Simulation summary

* amorphous In-Ga-O with In:Ga = 1:1, O atom (bonded to 2 Ga; to 1 In and 2 Ga without the defect; 1.80 Å from the defect) at interstitial H (charge -1; as a hydroxyl; nearest metals Ga at 2.5 Å, In at 2.7 Å, Ga at 2.8 Å, In at 3.1 Å and Ga at 3.3 Å): r²SCAN (remark: not checked against measurements; a learned potential made the glass; it may ionize in a larger cell; metals trap two of the electrons, and in HSE06 such forms are almost never as stable as charge +1; includes a lasting rearrangement of the glass; without the cell's charged background, about 0.2 eV higher per unit of positive charge; with the core hole its sign may differ) initial-state O 1s binding-energy shift (relative to its element's mean in the defect-free film) -0.26 eV, initial-state O 1s binding-energy shift (relative to the same atom without the defect) 0.10 eV
* a-InGaZnO4 cooled at a rate of 3 × 10¹² K/s, O atom (bonded to 3 In and 1 Zn; 3.05 Å from the defect) at an O vacancy holding one H (charge -1; as H on metal; the missing O was bonded to 2 In and 1 Zn; nearest metals In at 1.8 Å, In at 1.8 Å, Zn at 2.0 Å, Ga at 3.0 Å and Ga at 3.4 Å): r²SCAN (remark: not checked against measurements; a learned potential made the glass; metals trap two of the electrons, and in HSE06 such forms are almost never as stable as charge +1; without the cell's charged background, about 0.2 eV higher per unit of positive charge; with the core hole its sign may differ) initial-state O 1s binding-energy shift (relative to its element's mean in the defect-free film) -0.17 eV, initial-state O 1s binding-energy shift (relative to the same atom without the defect) 0.16 eV
* a-InGaZnO (In:Ga:Zn = 1:1:2), O atom (bonded to 2 In and 1 Zn; 3.36 Å from the defect) at interstitial H (charge -1; as a hydroxyl; nearest metals Ga at 2.3 Å, Zn at 2.4 Å, Zn at 2.5 Å, Ga at 2.6 Å and In at 2.8 Å): r²SCAN (remark: not checked against measurements; a learned potential made the glass; metals trap two of the electrons, and in HSE06 such forms are almost never as stable as charge +1; includes a lasting rearrangement of the glass; without the cell's charged background, about 0.2 eV higher per unit of positive charge; with the core hole its sign may differ) initial-state O 1s binding-energy shift (relative to its element's mean in the defect-free film) -0.79 eV, initial-state O 1s binding-energy shift (relative to the same atom without the defect) 0.06 eV
* amorphous In-Zn oxide (In:Zn = 1:5), O atom (bonded to 1 In and 3 Zn; 2.81 Å from the defect) (the higher in shift of 2 such) at an O vacancy holding one H (charge -1; as H on metal; the missing O was bonded to 1 In and 3 Zn; nearest metals Zn at 1.8 Å, Zn at 2.2 Å, In at 2.3 Å, Zn at 2.5 Å and Zn at 3.1 Å): r²SCAN (remark: not checked against measurements; a learned potential made the glass; it may ionize in a larger cell; metals trap two of the electrons, and in HSE06 such forms are almost never as stable as charge +1; without the cell's charged background, about 0.2 eV higher per unit of positive charge; with the core hole its sign may differ) initial-state O 1s binding-energy shift (relative to its element's mean in the defect-free film) 0.13 eV, initial-state O 1s binding-energy shift (relative to the same atom without the defect) 0.24 eV